Ca3Al2P4(10-1) slab (C2/c, #15), atoms: as cut; r2SCAN+rVV10; semilocal ionisation energy 3.75 eV; semilocal electron affinity 2.25 eV
CuGaSnS4 (I-4); r2SCAN+rVV10; volume 21.5 Å³/atom
TiTaC (C2/m), (001) surface; r²SCAN; work function 4.09 eV
Nb5W4(107) slab (I4/mmm, #139); r²SCAN; surface energy 2.95 J/m2
NiAs-type NbS (P63/mmc); r2SCAN+rVV10; shear modulus 106 GPa; Young's modulus 268 GPa
chalcopyrite zinc silicon diarsenide; the study of doping limits (r2SCAN, against HSE06's band edges); n-type doping limit below the conduction-band bottom 0.431 eV; p-type doping limit above the valence-band top -0.37 eV
La2ZrO5 (Pnma, #62); r²SCAN; mean surface energy of the equilibrium shape 0.90 J/m²; share of the equilibrium shape on its main form of face 46 %; flatness of the equilibrium shape 1.07; elongation of the equilibrium shape 1.09; sphericity of the equilibrium shape 0.894; formation energy of a 5 nm particle -3.616 eV per atom
Nb7RhGa24(110) slab (P4/mmm, #123); r²SCAN; surface energy 1.31 J/m2